Calculated properties

At the hybrid DFT (HSE06) level, a neutral vacancy on the Cu sublattice (VCu) in intermetallic La2AuCu2 (space group P4/mbm) (30-atom cell) shows an average DOS within approximately ±0.4 eV of the Fermi level of 0.654 states/eV per atom. According to rVV10, a P dopant on an As site (PAs) (3-fold site) in As3Se2 (space group R-3m) (1 in 21) has an average DOS within approximately ±0.4 eV of the Fermi level of 0.486 states/eV per atom. According to hybrid DFT (HSE06), a neutral Pt antisite on the Mg site (PtMg) (site 1 of 2) in intermetallic Mg4Pt5Al (space group P4/mmm) (40-atom cell) has an average DOS within approximately ±0.4 eV of the Fermi level of 0.237 states/eV per atom. According to hybrid DFT (HSE06), a neutral Si self-interstitial (Si_{i}) in scandium nickel silicide (ScNi2Si) (space group P6_3/mmc) (32-atom cell) has an average DOS within approximately ±0.4 eV of the Fermi level of 0.322 states/eV per atom. According to DFT-PBEsol, Ti4CoRu5Ir2Al4 (space group I4mm) (close pair) has an average DOS within approximately ±0.4 eV of the Fermi level of 0.298 states/eV per atom and a binding energy Eb of the defect pair (negative for attraction) of 0.225 eV. At the DFT (r2SCAN) level, Au2Cu2Sn3Bi (space group P3m1) shows an average DOS within approximately ±0.4 eV of the Fermi level of 0.402 states/eV per atom. At the DFT-PBEsol level, neutral H in an interstitial position (H_{i}) in zirconium niobium carbide (Zr3NbC4) (space group Cmmm) (32-atom cell) shows an average DOS within approximately ±0.4 eV of the Fermi level of 0.257 states/eV per atom. At the DFT-PBEsol level, a Zn dopant on a Cu site (ZnCu) (next to 7 Al and 7 Cu) in intermetallic Cu4Al3 (space group R-3) (6.25% Zn) shows an average DOS within approximately ±0.4 eV of the Fermi level of 0.227 states/eV per atom.